First-principles data

At the r²SCAN level, the point defect V_{Hf}^{0} (next to 6 N) in trigonal CrHfCN (No. 156) (simulation box of 48 atoms) (remark: doubtful) shows a DOS within ~0.4 eV of E_F of 0.335 states/eV per atom, a spin polarization near the Fermi level of 73.02 % and a net spin magnetization integrated over the cell of 30.21 μB. At the PET-MAD-S 1.6 (machine-learned potential) level, Pd7Sn7Pb (Pm) shows a polycrystalline transverse sound velocity of 1.710 km/s and a Θ_D (elastic) of 209.2 K. At the PBEsol level, orthorhombic B5P2AsSb2 (No. 44) shows an average volume per atom of 14.3 Å³ per atom. At the PBEsol level, the (11-20) surface of Sr2CuSi (R3m) (4.2 Å film) shows a vacuum work function of 2.76 eV. At the PBEsol level, orthorhombic Mo2RhNi (No. 47) shows a calculated band gap of 0.00 eV. At the r²SCAN level, a neutral Sc-on-Pt antisite in Sc4IrPt2Zn (R-3m) (32-atom cell) shows an average outward relaxation of the first-neighbor shell around the defect of 0.112 angstrom and a greatest distance moved by any host atom of 0.181 angstrom. According to HSE06, tetragonal AlGaGe4Sb2 (No. 82) has a harmonic mean of the directional hole effective masses of 0.071 m_0 and a mixing enthalpy with respect to I-42d GaGe2Sb and I-42d AlGe2Sb of 0.807 meV per atom. According to r2SCAN+rVV10, the point defect Sc_{Zr} in a sheet of Hf2ZrS4Se2 (sublattice concentration 1/4) (remark: doubtful) has a vacuum work function of 6.75 eV. At the r2SCAN+SOC level, the point defect Si_{i}^{0} in orthorhombic Si7C5Ge2 (No. 44) (simulation box of 28 atoms) shows a DOS within ~0.4 eV of E_F of 0.116 states/eV per atom. According to r²SCAN, trigonal RbCdInBr6 (No. 149) has a shear modulus (VRH average) of 5.74 GPa, a VRH Young's modulus of 15.19 GPa, a C11 of 31.22 GPa, a C12 of 15.70 GPa, a C13 of 10.45 GPa and a C33 of 12.57 GPa. According to PBEsol, TiRh2Si (I4/mmm) has a C13 of 180.7 GPa, a C33 of 352.1 GPa, a C44 of 67.61 GPa and a Poisson's ratio ν_H in the Hill approximation of 0.380. According to vdW-DF2, Bi substituting for Si in Sc2Rh5B2Si (P4/mbm) (1 in 4) has a DOS within ~0.4 eV of E_F of 0.283 states/eV per atom. At the SevenNet-l3i5 (machine-learned potential) level, monoclinic HfZr3Ni2Ge2Si2 (No. 8) shows a formation energy from the elements of -0.88 eV per atom. According to PBEsol, Fe2Pd3Pt3 (Fmmm) (remark: not the ground state) has a mixing enthalpy with respect to Pm-3m FePd3 and Pm-3m FePt3 of -11.40 meV per atom and a frequency of the highest optical mode at Γ in the computed cell of 250.8 cm⁻¹. At the HSE06 level, the point defect Si_{Mg}^{0} in tetragonal Mg2Pt4AlSi3 (No. 115) (40-atom supercell, referenced to the pure elements) (remark: doubtful: it includes the strain energy of another functional's geometry) shows a formation energy of 2.49 eV. At the r2SCAN+SOC level, Nb substituting for Ta (site 1 of 2) in HfTa3C4 (I4/mmm) (1 in 12) shows a DOS within ~0.4 eV of E_F of 0.278 states/eV per atom. According to r²SCAN, monoclinic rubidium trichlorostannate (0 0 1) (No. 11) (slab thickness = 7.8 Å) has a surface energy of 0.07 J m-2. According to mTASK, tetragonal V3Al (No. 123) has a DOS within ~0.4 eV of E_F of 0.737 states/eV per atom. According to r²SCAN, the point defect V_{Bi}^{0} in monoclinic Ti4CoBi2 (No. 15) (simulation box of 28 atoms) has an average outward relaxation of the first-neighbor shell around the defect of 0.015 angstrom and a greatest distance moved by any host atom of 0.104 angstrom. According to PET-MAD-S 1.6+D3(BJ) (machine-learned potential), monoclinic InGaAsSb (0 1 0) (No. 8) (slab thickness = 6.5 Å) has a surface energy of 0.66 J m-2. According to PET-OMat-S (machine-learned potential), tetragonal Mg3La4Sc (No. 123) has a shear modulus (VRH average) of 15.95 GPa, a VRH Young's modulus of 41.14 GPa, a C11 of 41.93 GPa, a C12 of 26.80 GPa, a C13 of 29.54 GPa and a C33 of 38.03 GPa. At the HSE06 level, a neutral V interstitial in RbVP2S7 (C2) (33-atom cell) (remark: doubtful: a label or description may not fit the structure that was computed) shows a greatest distance moved by any host atom of 2.988 angstrom. According to r²SCAN, the point defect Si_{Zn} in perovskite zinc metagermanate (No. 62) (sublattice concentration 1/8) has a substitutional energy of 2.49 eV. According to r²SCAN, hexagonal UFeGa (No. 189) (remark: doubtful) has an average volume per atom of 17.1 Å³ per atom. According to HSE06, the point defect P_{C} (site 2 of 8) in trigonal Ti3Si5C8 (No. 156) (with 12.5% phosphorus) has a calculated energy gap between occupied and unoccupied states of 0.000 eV. According to r2SCAN+D3(BJ)+SOC, an isolated sheet of monoclinic Bi2Sb2S3Te3 (No. 6) (layer count 2) has a cleaving energy of 0.29 J m-2. At the HSE06 level, rhombohedral Zn2InAl3O8 (No. 166) shows a calculated maximum bandgap in the neighbourhood of the Fermi energy of 4.588 eV and a calculated energy gap between occupied and unoccupied states of 4.588 eV. At the HSE06 level, the point defect Al_{Pd}^{0} (4-fold site) in tetragonal La2Pd3CuAl4 (No. 115) (simulation box of 30 atoms) shows a DOS within ~0.4 eV of E_F of 0.540 states/eV per atom. At the HSE06 level, a neutral Cu-on-Se antisite (next to 2 Cu and 2 Pd) in PdCu2Se4 (Imma) (28-atom cell) shows a DOS within ~0.4 eV of E_F of 0.437 states/eV per atom. According to PBEsol, the point defect Mn_{Ti} in tetragonal Ti2PtNiCu2Al2 (No. 115) (sublattice concentration 1/8) has a cell length a of 4.189 angstrom, a cell length c of 6.095 angstrom, an average distance from the impurity site to the 14 nearest atoms of 2.757 angstrom and a relative variation of the volume per atom of -0.524 %. According to LDA, the point defect Te_{As} (site 2 of 4) in monoclinic ordered AlAs0.8Sb0.2 (No. 8) (sublattice concentration 1/20) (remark: doubtful: it includes the strain energy of another functional's geometry) has a substitutional energy of 0.99 eV. According to PET-OMAD-S (machine-learned potential), monoclinic La4AuZn2Al (No. 12) (remark: doubtful: this method may have relaxed the cell to another structure than the given one) has a formation energy from the elements of -0.49 eV per atom.